First-principles data

## TaTi3C2As2 [P3m1]
r2SCAN meta-GGA results
room-temperature resistivity: 48.8 micro-ohm cm

## NbNiGe [P4/nmm]
r2SCAN meta-GGA results
room-temperature resistivity: 33.3 micro-ohm cm

## AlCuMg [Imma]
r2SCAN meta-GGA results
room-temperature resistivity: 6.1 micro-ohm cm

## Zr2InMg [P4/mmm], on the lattice of Zr2InAl
DFT (PBEsol) results
room-temperature resistivity: 29.5 micro-ohm cm

## MgSrBa2 [P4/mmm], keeping the Ba2SrZn lattice
r2SCAN meta-GGA results
room-temperature resistivity: 76.0 micro-ohm cm

## Ir3WO8 [R-3]
DFT (PBEsol) results
remark: doubtful
room-temperature resistivity: 37.7 micro-ohm cm

## Pd2TiCa [P4/mmm]
r2SCAN meta-GGA results
room-temperature resistivity: 21.8 micro-ohm cm

## CuLiBaSi [R3m], keeping the BaPdCuSi lattice
r2SCAN meta-GGA results
room-temperature resistivity: 37.4 micro-ohm cm

## V3Zn [Cmmm]
r2SCAN meta-GGA results
room-temperature resistivity: 27.7 micro-ohm cm

## V2Hf2CN3 [Cmmm]
r2SCAN meta-GGA results
room-temperature resistivity: 43.0 micro-ohm cm

## Sc2TeS [P63/mmc]
DFT (PBEsol) results
room-temperature resistivity: 28.4 micro-ohm cm

## AuBaGe3 [I4mm], keeping the BaIrGe3 lattice
DFT (PBEsol) results
room-temperature resistivity: 13.4 micro-ohm cm